Simulation summary

According to MS0, the Va$_{\mathrm{V}}$[0] defect in WV$_{2}$ (No. 227) (24-atom simulation cell, W-rich chemical potentials) has a defect formation energy of 2.7 eV. At the SCAN+rVV10 level, a neutral Ti interstitial in HfTi3O8 (Cm) (36-atom cell, from the pure elements) (remark: doubtful: it includes the strain energy of another functional's geometry) shows a defect formation energy of 0.0 eV. According to GGA-PBEsol, the v$_{\mathrm{Se}}$[0] defect (next to 4 Cd) in ordered Cd$_{0.8}$Hg$_{0.2}$S$_{0.4}$Se$_{0.6}$ (No. 8) (relative to the pure elements, supercell of 30 atoms) has a defect formation energy of 2.6 eV. At the r²SCAN level, the v$_{\mathrm{Si}}$[0] defect in Ti$_{2}$CoSi$_{2}$ (No. 127) (relative to the pure elements, supercell of 30 atoms) shows a defect formation energy of 3.4 eV. According to r²SCAN, the Ag$_{\mathrm{Bi}}$[0] defect in BiAgPd$_{6}$ (No. 123) (relative to the pure elements, supercell of 32 atoms) has a defect formation energy of 1.1 eV. According to r²SCAN, a neutral In interstitial in In5Ga3As5Sb3 (Cm) (48-atom cell, from the pure elements) (remark: doubtful) has a defect formation energy of 2.1 eV. At the GGA-PBEsol level, the v$_{\mathrm{N}}$[0] defect in MoTiCN (No. 186) (relative to the pure elements, supercell of 32 atoms) shows a defect formation energy of 2.5 eV. According to TM, a neutral selenium-on-silver antisite in a sheet of AgSeO3 (20-atom cell, from the pure elements) (remark: doubtful: it includes the strain energy of another functional's geometry) has a defect formation energy of -2.0 eV.